Calculated properties

Crystal; Symmetry; Case; Theory; Ionization energy [eV]
trigonal ZnMg2O3 (10-12) surface; P-3m1, trigonal; -; DFT-r2SCAN; 5.22
tetragonal potassium pentafluoroaluminate (100) surface; P4/mmm, tetragonal; -; r2SCAN+rVV10; 6.08
CuSi2P3; Cc; (010) surface; r2SCAN+rVV10; 4.98
cubic InY3O6 (111) surface; Ia-3, cubic; -; DFT-r2SCAN; 5.82
monoclinic SnHfO4 (111) surface; P2/c, monoclinic; -; DFT-r2SCAN; 7.20
CaCu2SiSe4; I-42m; (001) surface; DFT-r2SCAN; 5.32
monoclinic W2SnO8 (010) surface; P2/c, monoclinic; -; DFT-r2SCAN; 9.25
LiZn3Se4; I-42m; (100) surface; r2SCAN+rVV10; 4.96